First-principles data

formula & space group & expt. & functional & result \\
\hline
SrBi2NiSe5 & P4/mbm, #127 & - & r²SCAN & mass density 6.28 g/cm3; signed distance to the hull of all other phases (positive above) 226 meV per atom; cohesive energy of the solid 3.25 eV per atom; total DOS at the Fermi energy 0.60 per eV per atom \\
CoBe2 & I4/mmm, #139 & - & r²SCAN & mass density 5.13 g/cm3; signed distance to the hull of all other phases (positive above) 27 meV per atom; cohesive energy of the solid 4.30 eV per atom; total DOS at the Fermi energy 0.28 per eV per atom \\
ScGeNbO6 & P2_1/c, #14 & - & r²SCAN & mass density 5.26 g/cm3; signed distance to the hull of all other phases (positive above) 45 meV per atom; cohesive energy of the solid 6.29 eV per atom \\
cobalt arsenide & I4/mmm, #139 & CoAs (orthorhombic, Pnma): density 8.22 g/cm³ (298 K) & r2SCAN+rVV10 & mass density 6.37 g/cm3; cohesive energy of the solid 4.04 eV per atom; total DOS at the Fermi energy 0.431 per eV per atom \\
ScWAs3 & Cm, #8 & - & r2SCAN+rVV10 & mass density 8.25 g/cm3; signed distance to the hull of all other phases (positive above) 93 meV per atom; cohesive energy of the solid 4.97 eV per atom; total DOS at the Fermi energy 0.34 per eV per atom \\
ZrSnGe & Cmcm, #63 & - & r²SCAN & mass density 6.94 g/cm3; signed distance to the hull of all other phases (positive above) 93 meV per atom; cohesive energy of the solid 4.77 eV per atom; total DOS at the Fermi energy 0.41 per eV per atom \\
CuTi2MoO6 & P-1, #2 & - & r2SCAN+U & mass density 5.08 g/cm3; signed distance to the hull of all other phases (positive above) 91 meV per atom \\
TaZn & P6_3/mmc, #194 & - & r²SCAN & mass density 12.43 g/cm3; signed distance to the hull of all other phases (positive above) 320 meV per atom; cohesive energy of the solid 4.54 eV per atom; total DOS at the Fermi energy 0.88 per eV per atom \\